With transition-state theory on HSE06-D3(BJ)//r²SCAN+rVV10, we obtain for tetrakis(ethylmethylamido)hafnium adsorbed on a full inhibitor layer of bis(dimethylamino)dimethylsilane (bound by SiMe2(NMe2)2 + H* → SiC4H12N* + C2H7N; 2.1 per nm²), less one molecule per cell, on amorphous SiO₂ with 4.1×10¹⁴ OH/cm² (in-plane cell area 1.45 nm²) (remark: not checked against measurements; one patch of a glass that a learned potential made; the reference layer relaxed to a lower form; the slab has a lower form; with estimated vibrations) an Arrhenius activation energy of molecular desorption at 250 °C of 0.90 eV, a log10 of the rate coefficient for molecular desorption in s⁻¹ at 150 °C of 9.7 and a log10 of the rate coefficient for molecular desorption in s⁻¹ at 250 °C of 11.8.